Calculated properties

When the (110) surface of FePd2Zn (P4/mmm) (5.9 Å film) is calculated with PBEsol, the nearest-neighbor distance averaged over all atoms is 2.580 Å, the extent of the slab's atomic coordinates along the surface normal is 4.260 Å and the shortest interatomic contact is 2.539 Å. When a neutral C-site vacancy (V_{C}) in Ti4AuC2As (P-6m2, no. 187) (pure-element reservoirs, 32-atom supercell) is calculated with PET-OMat-S (machine-learned potential), the energy of formation is 2.73 eV. When YAsS4 (P-1, no. 2) is calculated with LDA, the hole effective mass m_h* harmonically averaged over directions is 1.542 mₑ. We ran HSE12 on Y substituting for Rh (Y_{Rh}) in A15 Cr3Rh (Pm-3n, no. 223) (dopant: Y, 12.5%) and found that its average DOS within approximately ±0.4 eV of the Fermi level is 0.583 states/eV per atom. We ran r²SCAN+rVV10 on a neutral S-site vacancy (V_{S}) (site 2 of 4) in Hf3NbS8 (P-3m1, no. 164) (36-atom simulation cell) and found that its average DOS within approximately ±0.4 eV of the Fermi level is 0.192 states/eV per atom. When FeCoPt5Ni3 (Cm, no. 8) is calculated with r2SCAN (remark: doubtful: it includes the strain energy of another functional's geometry), the mixing energy relative to Co2Pt5Ni3 and Fe2Pt5Ni3 in the C2/m structure is -0.046 meV/atom. When TaV2WTe8 (Imm2, no. 44) is calculated with rVV10, the average volume per atom is 26.9 Å³/atom. When a freestanding sheet of TaNiTe2 (Pmna, no. 53) (2 monolayers) is calculated with r²SCAN+D3(BJ), the energy of cleavage is 0.51 J/m^2. When Ba substituting for La (Ba_{La}) in La2NiO4 (Cmce, no. 64) (dopant: Ba, 12.5%) is calculated with r2SCAN, the a-axis length is 5.434 Å, the unit cell dimension b is 12.74 Å, the c-axis lattice parameter is 5.488 Å, the average distance from the dopant site to its 9 nearest neighbors is 2.781 Å and the relative change in volume per atom is -0.554 %. When Pd2Au3Sn2 (C2/m) is calculated with vdW-DF3-opt2, the calculated E_g is 0.00 eV. We ran r2SCAN on Lu substituting for La (site 2 of 2) in La3Pt2Ge4 (C2/m) (11.1% Lu) and found that its a-axis length is 11.34 Å, its unit cell dimension b is 4.348 Å, its c-axis lattice parameter is 8.523 Å, its average distance from the dopant site to its 12 nearest neighbors is 3.228 Å and its relative change in volume per atom is -1.691 %. When SnPbGe4Si10 (Amm2, no. 38) is calculated with TASK, the m_e* is 0.23 mₑ. We ran PBEsol on Pd substituting for Ni (Pd_{Ni}) in NiSeS (P2_13, no. 198) (1/8 substitution) and found that its substitutional energy is 0.23 eV. We ran r2SCAN on a sheet of TaTe2 (P-6m2) (4 layers) (remark: doubtful: the cells may differ in a second way, such as a distortion that only some of them made, so their differences needn't come from the stated change) and found that its work function Φ is 5.08 eV. We ran PBEsol on the (010) surface of SrAg2InGa (Imm2) (8.9 Å film) and found that its surface energy γ is 0.84 J/m^2. When Hf substituting for Zr (Hf_{Zr}) (site 1 of 2) in Zr4C2TeSe (P-6m2, no. 187) (1/16 substitution) is calculated with HSE06, the substitutional energy is 0.20 eV.